* 2H-ScCuO2 (No. 194), Mo substituting for Sc (Mo_Sc), 1 out of 8: DFT-r2SCAN (remark: doubtful) largest atomic spin magnetic moment 1.928 Bohr magnetons
* PtPd3Te8 (No. 12): OFR2 mean density of states in a window of roughly ±0.4 eV centred on EF 0.465 states/eV per atom
* Mg5IrPd4 (P4/mmm): DFT-r2SCAN a 3.177 angstrom, cell parameter along the c axis 15.31 angstrom, calculated density 7.944 g/cm^3, ⟨dNN⟩ 2.705 angstrom, smallest interatomic separation 2.677 angstrom
* RuNi2Cu (11-20) (No. 160), 3.8 Å thick layer: PBEsol+DMFT largest persistent d-electron local moment in the paramagnet 0.592 Bohr magnetons, max. instantaneous d moment 1.694 Bohr magnetons, quasiparticle mass renormalization 2.256
* NbNiSi (No. 74): DFT-r2SCAN a 4.774 angstrom, b-axis length 4.892 angstrom, cell parameter along the c axis 6.675 angstrom
* RbLi2F3 (I4/mmm): DFT-PBEsol atomic volume 12.2 Å³/atom
* La2Ag3Zn4In (No. 115), neutral Ag vacancy (V_Ag) (4-fold site), 30-atom cell, chemical potentials of the pure elements: MACE-MPA-0 (machine-learned potential) formation energy E_f 0.92 eV
* Mg4NiCu2 (R-3m): DFT-PBEsol heat of formation -0.04 eV per atom